DFT results

Crystal  Space group  Theory  Wavenumber of the highest-lying longitudinal polar phonon [cm^-1]
Na3TiCl6  No. 14  r2SCAN+U and HSE06  354
Na2Ge2S5  No. 63  r²SCAN  460
Sm2O2Se  No. 164  r²SCAN  545
BaSc2Si3O10  P21/m  r²SCAN  1099
Ba2CaGa2P4  No. 12  r2SCAN and r2SCAN+rVV10  379
Tl9GdTe6  No. 87  r2SCAN+rVV10 and PBEsol  124
SbF4  No. 14  r2SCAN and r2SCAN+rVV10  706
CaLa2RhO6  P21/c  PBEsol+U  638
CuMnVO4  No. 63  r2SCAN+U and HSE06  885
AgCrSe2  No. 160  r2SCAN and HSE06  272
pyrite FeS2  -  r²SCAN  440
Ba3AlHO4  No. 62  r²SCAN  837
MgFe(SeO4)2  I-4m2  r2SCAN+U and HSE06  965
Rb3Mo2Br9  No. 194  r2SCAN+U+rVV10 and HSE06  260
BaNi3FeO8  No. 12  r2SCAN+U and PBEsol+U  654
HoWB4  No. 55  r²SCAN  853
La3Sc5O12  No. 230  r²SCAN  701
double perovskite Sr2AlTaO6  No. 225  r²SCAN  778
BaLa2In2S7  No. 55  r²SCAN  341
CdAl4O7  No. 15  r²SCAN  988
Tm(HCO2)3  R3m  r²SCAN  3081
LiH2AsO4  Pna21  r²SCAN  2884
InAlS3  No. 36  r2SCAN and r2SCAN+rVV10  524
Lu2GeO5  P21/c  r²SCAN  858
matlockite-type BaHCl  -  r²SCAN  996
LiCuO  I4/mmm  r²SCAN  654
FeHC5O4  No. 12  r2SCAN+U and HSE06  3214
LiSr2Fe2N3  No. 15  r2SCAN and HSE06  691
ordered Hf0.5Zr0.5O2  No. 115  r²SCAN  735
C3H5NO2SZn  No. 19  r2SCAN and r2SCAN+rVV10  3539
Pd2Sc2O7  No. 227  r²SCAN  719
AmOCl  No. 129  PBEsol+U  540